Calculations on interstitial H in a stack of monoclinic HfO2(010) between TiN(001) electrodes with 7.5 more O per nm² (6.6 Å from the electrode's outer plane at interface 1, in the monoclinic HfO2, 9.4×10¹³ per cm²) with LAK (remark: one site in one model) yield a q at E<sub>F</sub> of the electrode of 1 e, a number of electrons transferred from the defect to the electrode (Bader) of 0.37 and a Bader partial charge of H of 0.58 e.